DFT results

Task: estimate the r²SCAN result for fcc Ga.
Answer: total magnetic moment per atom 0.00 μB per atom

Q: What does r²SCAN give for AlTa3N6 in Ia-3?
A: The total magnetic moment per atom is 0.00 μB per atom.

Q: What does r²SCAN+rVV10 give for BiVSiO6 in No. 14?
A: The total magnetic moment per atom is 0.00 μB per atom.

Q: What does r²SCAN+U+rVV10 give for VSbO4Se in P2 (remark: the magnetic order is undecided)?
A: The total magnetic moment per atom is 0.17 μB per atom.

Q: What does r²SCAN give for V4CrRh in P-3m1?
A: The total magnetic moment per atom is 0.01 μB per atom.

Q: What does r²SCAN+U give for Fe4Mo2O9 in No. 2 (remark: the magnetic order is undecided)?
A: The total magnetic moment per atom is 0.00 μB per atom.

Q: What does r²SCAN give for Rb3AuO in No. 62?
A: The total magnetic moment per atom is 0.00 μB per atom.

Q: What does r²SCAN give for Pt2HgCd in P4/mmm?
A: The total magnetic moment per atom is 0.00 μB per atom.

Task: estimate the r²SCAN+rVV10 result for YPSe3 in Pna21.
Answer: total magnetic moment per atom 0.00 μB per atom

Q: What does r²SCAN+U give for SrCo2GeO6 in No. 2?
A: The total magnetic moment per atom is 0.00 μB per atom.

Q: What does r²SCAN+rVV10 give for MoMn7As6 in No. 12?
A: The total magnetic moment per atom is 0.00 μB per atom.

Q: What does r²SCAN+rVV10 give for V2SiSe5 in No. 11?
A: The total magnetic moment per atom is 0.50 μB per atom.

Q: What does r²SCAN give for ZrNbAl in No. 47?
A: The total magnetic moment per atom is 0.00 μB per atom.

Q: What does r²SCAN+U give for ZnSc2CrO6 in P21/c?
A: The total magnetic moment per atom is 0.00 μB per atom.

Task: estimate the r²SCAN result for Na2Mg3Pb2 in P21/m.
Answer: total magnetic moment per atom 0.00 μB per atom

Q: What does r²SCAN+rVV10 give for NiS2 in Pnnm?
A: The total magnetic moment per atom is 0.00 μB per atom.

Q: What does r²SCAN+rVV10 give for Y2Sc2ZrP3 in Imm2?
A: The total magnetic moment per atom is 0.00 μB per atom.

Q: What does r²SCAN give for GaRuO3 in No. 2 (remark: the magnetic order is undecided)?
A: The total magnetic moment per atom is 0.20 μB per atom.

Task: estimate the r²SCAN result for CaFeIn in No. 189.
Answer: total magnetic moment per atom 0.00 μB per atom

Task: estimate the r²SCAN result for BaIrAl in No. 129.
Answer: total magnetic moment per atom 0.00 μB per atom

Task: estimate the HSE06 result for NaInSnO4 in No. 14.
Answer: total magnetic moment per atom 0.00 μB per atom

Q: What does r²SCAN give for YSc4N5 in P-1?
A: The total magnetic moment per atom is 0.00 μB per atom.

Task: estimate the r²SCAN result for LiCo2Rh in No. 6 (remark: the magnetic order is undecided).
Answer: total magnetic moment per atom 1.00 μB per atom

Q: What does r²SCAN give for Sc5C3As in No. 63?
A: The total magnetic moment per atom is 0.00 μB per atom.

Task: estimate the r²SCAN+U result for BaFe2TiO6 in No. 8.
Answer: total magnetic moment per atom 0.25 μB per atom

Task: estimate the r²SCAN+rVV10 result for La2V5Sb3 in Amm2 (remark: the magnetic order is undecided).
Answer: total magnetic moment per atom 0.09 μB per atom

Task: estimate the r²SCAN+U result for FeF3 in C2/m.
Answer: total magnetic moment per atom 0.00 μB per atom

Task: estimate the r²SCAN result for Sr3ZrO5 in P-4n2.
Answer: total magnetic moment per atom 0.00 μB per atom

Task: estimate the r²SCAN result for Li3MnGe4As2 in No. 59.
Answer: total magnetic moment per atom 0.00 μB per atom

Q: What does r²SCAN+U give for Fe2O3 in No. 15?
A: The total magnetic moment per atom is 0.50 μB per atom.
In experiments on Fe2O3 (γ), the saturation moment per atom is 0.46 μB.

Q: What does r²SCAN give for rocksalt CoO?
A: The total magnetic moment per atom is 0.00 μB per atom.

Q: What does r²SCAN give for Mn4GeSe2 in C2/m?
A: The total magnetic moment per atom is 0.00 μB per atom.